Compound; Space group; System; Method; Work function φ [eV]
(001) Al₁₂Cr surface; Im3̄; 3.7-Å-thick slab; rMS-RPBEl; 3.88
(010) NiSc₂As surface; Amm2; 5.5-Å-thick slab; DFT (PBEsol); 3.84
ReMoTiS₆; -; neutral S vacancy (next to 2 Mo and 1 Ti) in a sheet, cell size N_atoms = 27; HSE06 hybrid DFT; 5.49
(100) AgSr₈ surface; I4/mmm; 20.5-Å-thick slab; DFT (PBEsol); 2.61